Computed values

amorphous In-Ga-Zn-O (In:Ga:Zn = 1:4:1), O atom (neighbours Ga at 1.78 Å (which has 3 O), Zn at 1.94 Å (5 O), Zn at 2.03 Å (5 O); 3.08 Å from the defect) at an O vacancy holding one H (charge 0; as H on metal; the missing O was bonded to 1 In and 2 Ga; nearest metals Ga at 1.7 Å, In at 2.2 Å, Ga at 2.9 Å, Ga at 3.2 Å and Ga at 3.6 Å) | LAK on r2SCAN geometries (remark: not checked against measurements; a learned potential made the glass; it may ionize in a larger cell; this form is never the stable one in HSE06) | isotropic component of the ¹⁷O hyperfine tensor -44.7 MHz | ¹⁷O hyperfine tensor eigenvalue closest to zero -28.7 MHz | intermediate-magnitude principal component of the oxygen-17 hyperfine interaction -28.9 MHz | largest-magnitude principal component of the oxygen-17 hyperfine interaction -76.6 MHz
amorphous In-Ga-Zn oxide (In:Ga:Zn = 3:2:1), O atom (neighbours Ga at 1.85 Å (which has 3 O), In at 2.04 Å (6 O), In at 2.28 Å (6 O); 3.04 Å from the defect) at an O vacancy holding one H (charge 0; as H on metal; the missing O was bonded to 2 In, 1 Ga and 1 Zn; nearest metals Zn at 1.9 Å, Ga at 2.0 Å, In at 2.5 Å, In at 3.0 Å and In at 3.6 Å) | DFT-r2SCAN (remark: not checked against measurements; a learned potential made the glass; it may ionize in a larger cell; this form is never the stable one in HSE06) | isotropic component of the ¹⁷O hyperfine tensor -68.7 MHz | ¹⁷O hyperfine tensor eigenvalue closest to zero -60.9 MHz | intermediate-magnitude principal component of the oxygen-17 hyperfine interaction -61.9 MHz | largest-magnitude principal component of the oxygen-17 hyperfine interaction -83.4 MHz
low-density a-InGaZnO4 (ρ = 4.75 g/cm³), O atom (neighbours Ga at 1.85 Å (which has 4 O), In at 2.13 Å (6 O), In at 2.21 Å (4 O); 4.09 Å from the defect) at interstitial H (charge 0; as a hydroxyl; nearest metals Ga at 2.4 Å, Zn at 2.6 Å, In at 2.7 Å, Ga at 3.2 Å and Zn at 3.2 Å) | DFT-r2SCAN (remark: not checked against measurements; a learned potential made the glass; it may ionize in a larger cell) | isotropic component of the ¹⁷O hyperfine tensor -54.2 MHz | ¹⁷O hyperfine tensor eigenvalue closest to zero -47.7 MHz | intermediate-magnitude principal component of the oxygen-17 hyperfine interaction -47.8 MHz | largest-magnitude principal component of the oxygen-17 hyperfine interaction -67.1 MHz
amorphous Ga-Zn-O with Ga:Zn = 1:1, O atom (neighbours Ga at 1.84 Å (which has 3 O), Ga at 1.88 Å (4 O), Zn at 2.01 Å (3 O); 2.56 Å from the defect) at an O vacancy holding one H (charge 0; as H on metal; the missing O was bonded to 2 Ga and 2 Zn; nearest metals Zn at 1.8 Å, Ga at 2.1 Å, Zn at 2.6 Å, Ga at 2.8 Å and Zn at 3.1 Å) | HSE06 on r2SCAN geometries (remark: not checked against measurements; a learned potential made the glass; it may ionize in a larger cell; this form is never the stable one in HSE06) | isotropic component of the ¹⁷O hyperfine tensor -80.2 MHz | ¹⁷O hyperfine tensor eigenvalue closest to zero -70.6 MHz | intermediate-magnitude principal component of the oxygen-17 hyperfine interaction -71.5 MHz | largest-magnitude principal component of the oxygen-17 hyperfine interaction -98.6 MHz